First-principles data

Crystal & Space group & Method & Formation enthalpy [eV/atom] \\
\hline
ordered K$_{0.5}$Rb$_{0.5}$CuC$_2$ & No. 123 & DFT (PBEsol) & 0.4 \\
tetragonal Ba$_2$O$_5$Sc$_2$ & P4/mmm, No. 123 & DFT (PBEsol) & -3.2 \\